First-principles data

| Crystal | System | Method | Remark | Forward H/D kinetic isotope effect at 125 °C | Forward H/D kinetic isotope effect at 400 °C |
|---|---|---|---|---|---|
| an O vacancy near the interface of GeO2 on Ge(001) | 2.1 Å into the amorphous GeO2 from interface 1, total charge +1, reaction: Ge-H-Ge → Ge-Ge + H on a nearby anion | r²SCAN + harmonic transition-state theory | one path at one site in one model; only H's modes are counted; no tunnelling; not checked against measurements | 2.0 | 1.6 |